Simulation summary

scandium indium gallium oxide ScInGa2O6 (P-3m1, no. 164), (10-10) surface plane, 11.5 Å film by DFT-PBE -> IP 6.31 eV
magnesium zinc selenide MgZnSe2, thin film exposing the (11-20) face, about 8 Å thick ({110} on the underlying cubic axes), with Te for the outermost Se by PW91 -> IP 5.73 eV